Calculated properties

| Formula | Method | Remark | Inverse interface capacitance with frozen ions [m²/F] | Added equivalent oxide thickness with frozen ions [Å] |
|---|---|---|---|---|
| ferroelectric orthorhombic HfO2(110)/Fe(110) | r2SCAN+rVV10 | an idealized interface; this method failed its lab check | -0.7 | -0.2 |
| MgF2(110)/graphene | r2SCAN+rVV10 | an idealized interface; this method failed its lab check | 13.3 | 4.6 |
| PbZrO3(001) (distorted by relaxation)/Mo2N(001) | r2SCAN+rVV10 | carriers leaked into the film; an idealized interface; this method failed its lab check | -0.7 | -0.2 |
| I-42m Zr3GeO8(001) on Pnma NiSi(001) | r2SCAN+rVV10 | an idealized interface; this method failed its lab check | -0.3 | -0.1 |
| Ca(OH)2(0001)/TiN(100) | r2SCAN+rVV10 | an idealized interface; this method failed its lab check | 1.4 | 0.5 |
| P42/nmc ZrO2(101) on monolayer ZrS2 | r2SCAN+rVV10 | an idealized interface; this method failed its lab check | 5.8 | 2.0 |
| monoclinic HfZrO4(001)/Cu(100) | r2SCAN+rVV10 | carriers leaked into the film; an idealized interface; this method failed its lab check | 0.2 | 0.1 |
| SrHfO3(001)/1L WSe2 | r2SCAN+rVV10 | an idealized interface; this method failed its lab check | 8.1 | 2.8 |
| P21/c La2Si2O7(001) on P63/mmc Ru(10-10) | r2SCAN+rVV10 | an idealized interface; this method failed its lab check | 2.2 | 0.8 |
| trigonal La2O3(0001)/Ni(111) | r2SCAN+rVV10 | an idealized interface; this method failed its lab check | -1.8 | -0.6 |
| Pca21 HfO2(100) on I4/mmm WSi2(001) | r2SCAN+rVV10 | an idealized interface; this method failed its lab check | 0.4 | 0.1 |
| P21 HfZrO4(001) on Fm-3m TiC(100) | r2SCAN+rVV10 | an idealized interface; this method failed its lab check | 1.3 | 0.5 |